First-principles data

compound; symmetry; case; method; formation energy [eV]
In5GaPAs5; P3m1, No. 156; V_{As}^0 (site 3 of 5), 36-atom host supercell, chemical potentials taken from the elemental phases; PET-OMat-S (machine-learned potential); 2.03